Calculated properties

Compound, Theory, Remark, Result
Fe74Zr10B16 glass, r²SCAN, a learned potential made the glass, harmonic phonon specific heat at 500 K 0.455 J/g·K; harmonic phonon specific heat at 600 K 0.461 J/g·K
amorphous Sn63Ga32Zn5 oxide, r2SCAN+rVV10, a learned potential made the glass, mean Born effective charge of gallium 3.10 e; mean Born effective charge of oxygen -2.06 e; mean Born effective charge of tin 4.10 e; mean Born effective charge of zinc 2.28 e
amorphous Ge49Sb9Te21S21, r2SCAN with HSE06's shift, "a learned potential made the glass; this method failed a lab check: Tauc gap, between like materials", calculated Tauc gap energy E_T 0.475 eV
amorphous Hf70Ta16Si14 oxide, r2SCAN+rVV10, a learned potential made the glass, harmonic phonon specific heat at 500 K 0.351 J/g·K; harmonic phonon specific heat at 600 K 0.365 J/g·K
amorphous Zr0.92La0.08O1.627N0.222, r2SCAN+rVV10, a learned potential made the glass; this method failed its lab check; its conductivities tend to be low, harmonic (Allen-Feldman) thermal conductivity at 600 K 1.15 W/mK
"an amorphous solid of 25.7% As, 4.3% Ge, 11.4% Pb, 58.6% Se by atoms", r2SCAN+rVV10, a learned potential made the glass, harmonic phonon specific heat at 500 K 0.266 J/g·K; harmonic phonon specific heat at 600 K 0.267 J/g·K
amorphous Ge39Te61, r2SCAN+rVV10, a learned potential made the glass, harmonic phonon specific heat at 500 K 0.232 J/g·K; harmonic phonon specific heat at 600 K 0.233 J/g·K
amorphous Ge47S53, r2SCAN+rVV10, a learned potential made the glass, mass per unit volume 3.500 g/cc; elastic modulus 32.415 GPa; CN_avg 2.900; average bond length 2.351 Å; formation energy per atom (E_form) -0.188 eV per atom